Simulation summary

InGaZnO4 (amorphous, low density, 5.24 g/cm³), O atom (bonded to 2 Ga and 1 Zn; 2.78 Å from the defect) at an O vacancy (charge +2; the missing O was bonded to 2 Ga and 1 Zn; nearest metals Ga at 2.3 Å, Ga at 2.8 Å, Zn at 3.4 Å and In at 4.0 Å) by HSE06 on r²SCAN geometries (remark: such values missed their lab check; a learned potential made the glass) → quadrupole coupling C_Q of ¹⁷O -4.92 MHz